Simulation summary

A Co atom (in C11H10Co2O5; bonded to 4 C, and to 3 Cu of the surface) of the adsorbed product of the step CCTBA → CO* + C11H10Co2O5* (CCTBA dissociates at its Co-C bond) on bare Cu(111) (coverage 1.14 per nm²) was studied in r2SCAN+rVV10 (remark: the product may have lower forms), where its shortest Co–C bond equals 1.76 angstrom, its largest bonded Co–C distance equals 1.93 angstrom, its length of the shortest bond from cobalt to surface copper equals 2.48 angstrom, its longest adsorbate–surface Co–Cu bond equals 2.55 angstrom and its height above the topmost non-hydrogen atom of the adsorbate-free surface equals 2.1 angstrom.